We ran DFT (r2SCAN) on trigonal Bi2CaO6 in P-31m (remark: no self-trapped carrier was found) and found that its electron self-trapping energy is 0.00 eV and its self-trapping energy of a metal- or metalloid-centered electron polaron is 0.00 eV.

When ZrSnO4 in Cmmm is calculated with DFT (r2SCAN) (remark: no self-trapped carrier was found), the electron self-trapping energy is 0.00 eV.

When triclinic K3GeO3NH2 in P-1 is calculated with DFT (r2SCAN) (remark: no self-trapped carrier was found), the electron self-trapping energy is 0.00 eV.

When monoclinic TiMgLa2O6 in P2_1/c is calculated with DFT (r2SCAN), the electron self-trapping energy is 0.61 eV and the electron polaron level below the CBM is 1.51 eV.

We ran r2SCAN+rVV10 on monoclinic Sr3Ge2O7 in P2_1/c and found that its electron self-trapping energy is 0.21 eV and its electron polaron level below the CBM is 2.40 eV.

We ran DFT (r2SCAN) on MgAl2O4 spinel in Fd-3m (remark: no self-trapped carrier was found) and found that its electron self-trapping energy is 0.00 eV.

We ran DFT (r2SCAN) on monoclinic BiKO2 in C2/c (remark: no self-trapped carrier was found) and found that its electron self-trapping energy is 0.00 eV.

We ran DFT (r2SCAN) on SnNbO4 in C2/c and found that its electron self-trapping energy is 0.29 eV and its electron polaron level below the CBM is 0.93 eV.

We ran r2SCAN+rVV10 on Bi3SbTe6 in P21/m (remark: no self-trapped carrier was found) and found that its electron self-trapping energy is 0.00 eV and its self-trapping energy of a metal- or metalloid-centered electron polaron is 0.00 eV.

We ran DFT (r2SCAN) on monoclinic WSiO5 in Cc and found that its electron self-trapping energy is 0.45 eV and its electron polaron level below the CBM is 1.30 eV.

We ran DFT (r2SCAN) on monoclinic Sn3Ba2S8 in C2/m (remark: no self-trapped carrier was found) and found that its electron self-trapping energy is 0.00 eV and its self-trapping energy of a metal- or metalloid-centered electron polaron is 0.00 eV.

We ran DFT (r2SCAN) on monoclinic TiC2O6 in P2_1/c and found that its electron self-trapping energy is 0.20 eV and its electron polaron level below the CBM is 0.84 eV.

We ran DFT (r2SCAN) on trigonal K2TeO3 in P-3 and found that its electron self-trapping energy is 0.63 eV, its electron polaron level below the CBM is 1.70 eV and its depth of the self-trapped electron level on Te is 1.70 eV.

When ilmenite SnCdO3 is calculated with DFT (r2SCAN) (remark: no self-trapped carrier was found), the electron self-trapping energy is 0.00 eV and the self-trapping energy of a metal- or metalloid-centered electron polaron is 0.00 eV.

We ran DFT (r2SCAN) on orthorhombic ZrSrO3 in Pnma (remark: no self-trapped carrier was found) and found that its electron self-trapping energy is 0.00 eV and its self-trapping energy of a metal- or metalloid-centered electron polaron is 0.00 eV.

When tetragonal NbO5P in P4/nmm is calculated with DFT (r2SCAN), the electron self-trapping energy is 0.64 eV and the electron polaron level below the CBM is 1.46 eV.